Simulation summary

Q: What does HSE06 hybrid DFT give for TiGeN2O (Cc)?
A: The electron effective mass is 1.97 m0.